1. Ag₂BiCuF₈ (space group P1̄): DFT-r2SCAN volume 14.1 Å³/atom
2. RbThTe₂Cl (space group P2₁/m): r²SCAN+rVV10 volume 40.1 Å³/atom
3. YCu2Al2 (space group I4/mmm): DFT-r2SCAN volume 17.1 Å³/atom
4. MnIn₂PaO₆ (space group R3): r²SCAN+U volume 13.5 Å³/atom